[r2SCAN ΔSCF on r2SCAN+rVV10 geometries] OH-terminated m-HfO2(-111) (terminal OH: 2.3 nm⁻², bridging OH: 2.3 nm⁻²), C atom (bonded to 3 H and C; one of 3 alike) of intact adsorbed dicobalt hexacarbonyl tert-butylacetylene, adsorbate coverage of 0.76 per nm² (remark: not checked against measurements; less sure, as electrons probably drifted into a level that the hole pulls down): core-level C 1s binding-energy shift (relative to C bonded to 3 H and C in gaseous CCTBA) = -0.04 eV, final-state (screening) part of the C 1s shift (relative to C bonded to 3 H and C in gaseous CCTBA) = -0.63 eV